First-principles data

Calculations on the initial uptake of dicarbonyl(cyclopentadienyl)(ethyl)ruthenium with no inhibitor on bare Co(0001) vs. a-SiO<sub>2</sub> (4.1 OH/nm²) (P<sub>prec</sub> = 10 Pa) with transition-state theory on optB88-vdW//r²SCAN+rVV10 (no better than guessing on published processes) (remark: r2SCAN+rVV10 missed its lab check on sticking probabilities; first steps on ideal surfaces, not a film's selectivity; one patch of a glass that a learned potential made; the slab has a lower form; this approach missed its lab check on selectivity; uptake on Co(0001) may be too high; uptake on SiO2 is rough) yield a log10 of the uptake rate on Co(0001) over that on SiO2 (150 °C) of 3.1, a log10 of the uptake rate on Co(0001) over that on SiO2 (250 °C) of 3.5 and a log10 of the uptake rate on Co(0001) over that on SiO2 (350 °C) of 3.8.